Calculated properties

Formula  Space group  Case  Method  Remark  Result
amorphous SiOCN with 11% H (modelled as Si40O40N18C10H14)  -  reaction Si-N + H2S → Si-SH + H-N of one molecule with one Si-N bond, at one 1.75 Å bond picked for a low product, with the attacked Si bonded to 2 O and 2 N, and the leaving N to 3 Si at angles of 125° and 126° to the bond  r2SCAN+rVV10  the glass is a bond-switching model  zero-point vibrational energy correction for the pre-reactive complex with respect to the separated molecule and glass 0.04 eV; zero-point vibrational energy (ZPVE) correction to the saddle-point energy relative to the free molecule and the gas-free glass 0.09 eV; ZPE-corrected minus uncorrected reaction energy (both measured from the free gas and the empty glass) 0.16 eV
gaseous Mg(SiH3)Cl  -  name: chloro(silyl)magnesium  G0W0@ωB97X-D3(BJ)//ωB97X-D3(BJ)  -  E<sub>B</sub> of occupied level 1 (numbered from the HOMO, degenerate levels grouped) 9.8 eV
antimonselite (antimony selenide)  -  Cu-on-Sb substitution, Wyckoff position 4c, coordinated by 5 Se at an average distance of 2.84 Å  r2SCAN+rVV10 with HSE06 band edges  a charge may not be stable; less sure for a partly filled d or f shell; this method missed its lab check  (−1/−2) CTL above the VBM 0.52 eV; (−1/−2) CTL below the CBM 0.89 eV
4H-silicon carbide  #186  B-on-Si substitution adjacent to a F-on-C substitution, 4H polytype, charge +1, spin 1/2, on the hexagonal site of Si and the quasi-cubic site of C, about C1 symmetry, nucleus: C with 4 Si at 1.88 to 1.89 Å, 4.59 Å from the atom with the most spin  HSE  this charge is never the stable one  isotropic ¹³C hyperfine coupling constant 18.0 MHz; axial component b of the carbon-13 hyperfine tensor (A∥ = a + 2b) 1.30 MHz; Voronoi spin population of the atom 0.014 electrons; N<sub>s</sub>↑ − N<sub>s</sub>↓ in the atom's PAW sphere 0.003 electrons; p-orbital spin population in the atom's PAW sphere 0.007 electrons
amorphous oxide with a metal composition of In:Ga:Zn = 2:1:2  -  H atom (of a hydroxyl; nearest O at 1.023 and 3.11 Å; its O has Zn at 1.95 Å (which has 4 O), Zn at 1.99 Å (4 O), Zn at 2.10 Å (4 O); H at 1.264 Å) at two interstitial H from a split H2 (charge 0; as one H on metal and a hydroxyl; the metals nearest to either H are In at 1.9 Å, Zn at 2.4 Å, Zn at 2.4 Å, Zn at 2.5 Å and Zn at 2.5 Å)  LAK on r2SCAN geometries  such values missed their lab check, which had only other elements; a learned potential made the glass  C_Q (e²qQ/h) of ²H 0.157 MHz; EFG asymmetry parameter η 0.05
interstitial H in amorphous In-W oxide (In:W = 14:1)  -  charge +1, as a hydroxyl whose O is bonded to In at 2.12 Å, In at 2.16 Å, In at 2.33 Å, with the next O 1.42 Å from H  r²SCAN  a learned potential made the glass; this method's wavenumbers just missed their lab check  harmonic O-H stretching frequency 2468 cm⁻¹; O–H distance 1.028 Å; H Bader charge 0.64 e
amorphous oxide with a metal composition of In:Ga:Zn = 2:3:1  -  O atom (bonded to 1 In, 1 Ga and 1 Zn at 1.86 to 2.11 Å), melt-quench model no. 7, without defects  LAK on r2SCAN geometries  such values missed their lab check; a learned potential made the glass  oxygen-17 quadrupolar coupling C_Q 4.95 MHz
zinc-blende ZnS(110) at 1 ML H<sub>2</sub>S (one per top Zn), a third of it split into SH and H  -  In atom (in C2H6In; bonded to 2 C, and to 2 S of the surface) of the adsorbed product of the step S-H* + InMe3 → S-InMe2* + CH4, at a coverage of 0.82/nm²  HSE06 ΔSCF on r2SCAN+rVV10 geometries  its lab check passed, but had no case like this; the surface is metastable, as it has a lower form; its calibration, in a metal, may not carry over; the product may have lower forms  In 3d5/2 core ionization energy (relative to the vacuum level of the surface with no adsorbate, calibrated using one experimental peak) 449.44 eV
HfZrO4  Pc  Al on Zr's site next to a vacancy of O, polar orthorhombic phase, Hf and Zr in alternate (001) planes, charge 0, spin 1/2, on the O site with 2 Hf and 2 Zr at a mean 2.19 Å, about C1 symmetry, nucleus: Zr with 6 O at 2.04 to 2.24 Å, with the most spin  HSE  -  Voronoi spin population of the atom 0.350 electrons; N<sub>s</sub>↑ − N<sub>s</sub>↓ in the atom's PAW sphere 0.031 electrons; p-orbital spin population in the atom's PAW sphere 0.006 electrons; N<sub>d</sub>↑ − N<sub>d</sub>↓ in the atom's PAW sphere 0.165 electrons; f-projected spin magnetization within the atom's PAW sphere 0.001 electrons
HfSiO4  I41/amd  B on Si's site next to a vacancy of O, charge +2, spin 1/2, about Cs symmetry, nucleus: Hf with 8 O at 2.10 to 2.31 Å, 4.07 Å from the atom with the most spin  PBEsol on HSE06 geometries  -  Voronoi spin population of the atom 0.004 electrons
gaseous TiCp(NH2)2  -  name: diamido(cyclopentadienyl)titanium  binary-encounter-Bethe (BEB) theory on G0W0 levels//ωB97X-D3(BJ)  not checked against measurements  total EI cross section (50 eV) 21.4 Å²; total EI cross section (70 eV) 22.5 Å²; total EI cross section (100 eV) 21.8 Å²; total EI cross section (200 eV) 17.3 Å²; total EI cross section (500 eV) 10.2 Å²; total EI cross section (1000 eV) 6.20 Å²
a single Fe adatom on Au(100)  -  -  GGA-PBEsol  the same calculation in r2SCAN+rVV10 missed its lab check on metal adatoms  adatom adsorption energy, E<sub>ads</sub> = E(slab+atom) − E(slab) − E(atom) -4.122 eV
Mo vacancy near the interface of amorphous HfO<sub>2</sub> on monolayer MoS<sub>2</sub>  -  in monolayer MoS<sub>2</sub>, 3.1 Å from interface 2, coordinated by 6 S  HSE06+D3(BJ)  one site in one model; the carrier is trapped on other atoms nearby  net spin polarization N↑ − N↓ in charge state 0 2 μB; closest S–S distance across the vacancy at charge 0 2.06 Å; maximum Hirshfeld spin moment on a single atom (Mo), charge state 0 0.57 μB
an In vacancy near the interface of pseudomorphic In0.5Ga0.5As on InP(001)  -  6.7 Å into the InP from interface 1, at a site bonded to 4 P  r²SCAN  one site in one model; shallow levels aren't counted; the defect moves or rebonds away from this site  equilibrium defect charge state across the full band gap of In<sub>0.5</sub>Ga<sub>0.5</sub>As 1 e
clean GaP(110)  -  neutral Bi atom on P's site, 1.25 nm² cell  HSE06-D3(BJ)//r2SCAN+rVV10  r2SCAN+rVV10 missed its lab check  E(top layer) − E(layer 6) -1.24 eV; segregation energy from the 6th to the 2nd atomic layer, negative if favorable -0.16 eV; segregation energy from the 6th to the 3rd atomic layer, negative if favorable -0.17 eV; segregation energy from layer 6 to layer 4, negative if favorable -0.05 eV
amorphous oxide with a metal composition of In:Ga:Zn = 4:2:3  -  Zn atom (bonded to 4 O; 2.72 Å from the defect) at an O vacancy (charge +2; the missing O was bonded to 1 In, 1 Ga and 1 Zn; nearest metals In at 2.3 Å, Zn at 2.7 Å, Zn at 2.7 Å, Ga at 3.2 Å and Ga at 3.4 Å)  LAK on r2SCAN geometries  such values missed their lab check; a learned potential made the glass; includes a lasting rearrangement of the glass  ⁶⁷Zn quadrupolar coupling constant C_Q -38.2 MHz
the aqueous cleavage of the Si-N bond of Si(NH2)F2-N(SiH3)2 (a cluster model of silicon nitride) by water (helped by NH3)  -  3 further explicit waters, etchant at 1 mol/L, associative path  LC-ωPBE-D3(BJ)/SMD//B3LYP-D4  this method missed its lab check  relative Gibbs energy of TS4 (Si-O bond forming, 25 °C, separated reactants = 0) 3.1 kJ mol⁻¹; Gibbs free energy of the fourth intermediate (adduct) relative to the separated reactants at 25 °C -22.7 kJ mol⁻¹; Gibbs free energy of the fifth intermediate (adduct) relative to the separated reactants at 25 °C -39.1 kJ mol⁻¹; Gibbs free energy of TS6 relative to the free reactants at 25 °C (H transfer) -13.2 kJ mol⁻¹; Gibbs free energy change ΔG from the free reactants to the 6th intermediate (adduct) at 25 °C -21.6 kJ mol⁻¹; relative Gibbs energy of transition state 7 (separated reactants = 0), Si–N bond cleavage, 25 °C -9.8 kJ mol⁻¹
rutile TiO2  P42/mnm  Ir on Ti's site, net spin 3 μB at charge +2 and 2 μB at charge +1  DD-r2SCAN  depends on the cell's size; the host also self-traps holes; from an extrapolated curve; such barriers missed their lab check, and real ones can be far lower  classical activation energy for hole capture at charge +1, from the CC diagram 0.03 eV
bare W(110) substrate  -  ordered monolayer of C6H6O (R-OH → RO* + ½ H2, R = phenyl), packing density 3.54 molecules/nm², 1 per supercell  rev-vdW-DF2  -  average number of molecule–surface bonds 5 per molecule; adsorbate–surface O–W bond length 2.02 Å; mean C_ads–W_surf bond length 2.44 Å
iridium oxide  #136  one I atom captured by the Ir monovacancy  RPBE on rescaled r2SCAN geometries  not checked against measurements; the small cell strains the interstitial, raising its energy  log10 of the vacancy concentration per host atom required to trap 50% of the I at 100 °C -94.5; log10 of the vacancy concentration per host atom required to trap 50% of the I at 400 °C -52.4; log10 of the vacancy concentration per host atom required to trap 50% of the I at 800 °C -32.9
initially bare Si0.5Ge0.5(100), with buckled dimers (p(2×2)), after adsorbing 6.5 HF per nm²  -  1.23 nm² cell  r2SCAN+rVV10  a rebuilt layer, which a real surface needn't reach; from a provisional projection; one random arrangement of the alloy  mean ICOHP for H-Si pairs where the added H binds to 1 Si -6.13 eV; mean H-Si bond order (ICOBI) for added H bonded to 1 Si 0.94
amorphous ternary oxide containing gallium and zinc in a mole ratio of 2 to 1  -  Zn atom (bonded to 4 O; 2.70 Å from the defect) at an O vacancy holding two H (charge +2; as one H on metal and a hydroxyl; the missing O was bonded to 2 Ga and 1 Zn; nearest metals Ga at 1.7 Å, Zn at 2.0 Å, Ga at 2.5 Å, Zn at 2.9 Å and Ga at 3.1 Å)  HSE06 on r2SCAN geometries  such values missed their lab check; a learned potential made the glass; includes a lasting rearrangement of the glass  ⁶⁷Zn quadrupolar coupling constant C_Q 21.9 MHz
amorphous In-Ga-Zn oxide (In:Ga:Zn = 10:1:1)  -  O atom (bonded to 1 In, 1 Ga and 1 Zn; 3.42 Å from the defect) at interstitial H (charge -1; as H on metal; nearest metals In at 1.8 Å, Zn at 2.2 Å, In at 2.8 Å, In at 3.2 Å and In at 3.2 Å)  r²SCAN  such values missed their lab check; a learned potential made the glass; usually not the lowest form at this charge; includes a lasting rearrangement of the glass  oxygen-17 quadrupolar coupling C_Q 4.81 MHz; EFG asymmetry parameter η 0.74
OH adsorbed on amorphous Ta2O5 with 4.7 OH per nm²  -  coverage 0.79 per nm², intact  HSE06-D3//r2SCAN+rVV10  not checked against measurements; one small patch, and a learned potential made the glass; the surface is metastable, as it has a lower form; at best metastable, as a reacted form is lower in r2SCAN+rVV10  binding energy to the surface (negative if bound) -1.00 eV